Calculated properties

PBEsol run on Sc₃Ga₂Al₃P₈ [No. 35] (remark: doubtful) finished: harmonic average of the effective mass of holes over crystal directions = 1.192 mₑ